Calculations on a Sn(Hf)-Li(i) pair in m-hafnia (spin state with total moment 1 μB for defect charge 0 and 0 μB for defect charge -1, metastable form of the defect at charge 0) with HISS (remark: one charge is never the lowest (negative U); the host also self-traps holes; such values missed their lab check) yield a vertical emission energy if radiative (hole capture at charge -1) of 3.42 eV and a vertical photoionization energy (hole release from charge 0) of 5.96 eV.

With r2SCAN+rVV10, we obtain for the band of the antisymmetric Si-O stretch of O bonded to two Si (mixed with the rock of CH3 bonded to N; antisymmetric N-C stretch of CH3 bonded to N; one mode per cell) at the reacting site after the step O-H* + SiMe2(NMe2)2 → O-SiMe(NMe2)2* + CH4 on amorphous SiO2 surface model (OH coverage = 4.1 nm⁻²) (1.5 nm² surface cell) (remark: such values missed their lab check in r2SCAN+rVV10; one small patch, and a learned potential made the glass; the product may have lower forms) a harmonic wavenumber of 1155 cm-1.